Calculated properties

Q: What does ωB97M-V//ωB97X-D3(BJ) give for the protolytic elimination of CH4 from BCl(CH3)2 + HCl to form BCl2CH3 in the gas phase?
A: The enthalpy change of the reaction at 298 K is -76.7 kJ/mol, the reaction Gibbs free energy (T = 100 °C, p = 1 bar) is -72.1 kJ/mol, the reaction Gibbs free energy (T = 200 °C, p = 1 bar) is -70.8 kJ/mol, the reaction Gibbs free energy (T = 300 °C, p = 1 bar) is -69.3 kJ/mol and the reaction Gibbs free energy (T = 400 °C, p = 1 bar) is -67.7 kJ/mol.

Q: What does r2SCAN meta-GGA give for bismuth hopping between interstitial positions in Ta4N5 (I4/m, no. 87)?
A: The net Bader charge of the Bi atom in the transition state is 1.64 e, the magnetic moment of Bi at the transition state is 0.01 μB, the V_rel (saddle point) is 28.8 Å^3 and the d_min(Bi-N) at the TS is 2.13 Å.

Task: estimate the r²SCAN+rVV10 result for the band of the O-H stretch of OH bonded to two Al (2 modes per cell) at the reacting site after the step O-SiMe3* + ZnEt2 → O-ZnEt* + SiMe3Et (earlier: SiMe3(NMe2) binds at O-H and loses NMe2 as HNMe2) on surface-hydroxylated α-Al2O3(0001) with bridge-bonded OH at an areal density of 15.3 nm⁻² (1.4 nm² surface cell) (remark: not checked against measurements; the product may have lower forms).
Answer: out-of-plane IR intensity per cell 22 km/mol

Task: estimate the B2GP-PLYP-D3(BJ)//ωB97X-D3(BJ) result for the gas-phase dissociative ionization e⁻ + PMe2(SiMe3) → PMe(SiMe3) + CH3⁺ + 2 e⁻ (remark: not checked against measurements).
Answer: reaction threshold energy from thermochemistry at 0 K 12.73 eV

Q: What does r2SCAN meta-GGA give for silicon impurity atoms dissolved in ZrB2 (zirconium boride) (P6/mmm, no. 191) (element-rich limits at μi = μi(pure element) or where a vacancy formation energy reaches zero, other compounds neglected) (remark: not checked against measurements; may not be converged with the cell's size; this route is in doubt)?
A: The Zr-rich equilibrium activation enthalpy of interstitial diffusion, with its most stable site as the zero of energy is 11.18 eV and the B-rich equilibrium activation enthalpy of interstitial diffusion, with its most stable site as the zero of energy is 9.58 eV.

Q: What does HSE06 hybrid DFT give for W on Sb's site in orthorhombic Sb2Se3 (Pnma) (on the 4c site with 5 Se neighbours at a mean 2.84 Å) (remark: this charge state isn't settled)?
A: The d_min(W–Se), q = -1 is 2.57 Å, the Δr(W) from the lattice site, q = -1 is 0.37 Å, the d_min(W–Se), q = -2 is 2.56 Å and the Δr(W) from the lattice site, q = -2 is 0.25 Å.

Q: What does r²SCAN+rVV10 give for a neutral Al atom on Si's site in clean Si(001)-2×1, strained by +3.0% in its plane (2.51 nm² cell) (remark: a bare dimer is flat rather than buckled in some state; on this stretched face a flat dimer may be lower; the reference has a trapped carrier, so it depends on that one's depth)?
A: The avg. Al-host bond length (Al in atomic layer 2) is 2.49 Å and the average Al–host bond length for Al in the sixth atomic layer is 2.45 Å.

Q: What does r2SCAN meta-GGA give for an O atom (bonded to 2 Ga and 2 Zn; 3.72 Å from the defect) at an O vacancy with one H 3.5 Å away (charge -1; as H on metal; the missing O was bonded to 2 Ga and 1 Zn; the metals nearest to the vacant site are Ga at 1.3 Å, Ga at 1.8 Å, Zn at 2.1 Å, Ga at 3.2 Å and Ga at 3.5 Å) in amorphous oxide of Ga and Zn in the atomic ratio 2:1 (remark: such values missed their lab check; a learned potential made the glass; metals trap two of the electrons)?
A: The oxygen-17 quadrupolar coupling C_Q is 5.47 MHz and the quadrupolar asymmetry parameter ηQ is 0.45.